{"formula": "Y2K2SeS3", "sg": "Cm, no. 8", "xc": "vdW-DF2", "KYS2–KYSe2 mixing energy (P-3m1 endmembers as reference) [meV per atom]": 5.022}